DFT results

intermetallic La₅Sn₃ in #193; DFT-PBE; lattice constant a 9.532 Å; lattice constant c 7.014 Å; density 6.322 g/cm³; mean distance to the nearest neighbour 3.308 Å
SrPbBr₄ (strontium lead bromide) in #129; r2SCAN+D3(BJ); lattice constant a 5.700 Å; lattice constant c 11.80 Å; density 5.325 g/cm³; mean distance to the nearest neighbour 2.989 Å; shortest distance from Pb to its first shell of neighbours 2.796 Å; longest distance from Pb to its first shell of neighbours 2.964 Å